Compound, Space group, System, Theory, Remark, Result, observed
C₂H₅KN₃O₄PS, P1̄, holes, r2SCAN+SOC, "The holes are so heavy that they may hop rather than move in bands, which the calculation assumes", thermopower S with 1e+18 carriers/cm³ at 600 K 794 uV/K; thermopower S with 1e+19 carriers/cm³ at 600 K 596 uV/K; thermopower S with 1e+20 carriers/cm³ at 600 K 397 uV/K; thermopower S with 1e+21 carriers/cm³ at 600 K 194 uV/K, -
Ir₃Ge₇, Im3̄m, -, DFT (r2SCAN), -, bandgap calculated with spin–orbit coupling (SOC) 0.00 eV, "band gap = 0 eV (a metal, no gap)"
high-temperature monoclinic BiPO₄, -, -, DFT (r2SCAN), -, nearest-neighbour bond length d(P–O) 1.53 angstrom; nearest-neighbour bond length d(Bi–O) 2.18 angstrom, -
hexagonal Na₃P, P6₃/mmc, -, r2SCAN+SOC, "The undoped crystal's own electrons and holes change the coefficient by 10 μV/K or more up to 10¹⁸ per cm³ at 900 K, and the second set's often at heavier doping and lower temperature too. Those values hang on the gap, and on giving electrons and holes the same relaxation time. r2SCAN usually makes a gap too narrow. HSE06 gives these bands a gap of 1.08 eV", σ/τ at zero doping and T = 600 K 0.00072 ×10¹⁸ per Ω m s; σ/τ at zero doping and T = 900 K 0.030 ×10¹⁸ per Ω m s, -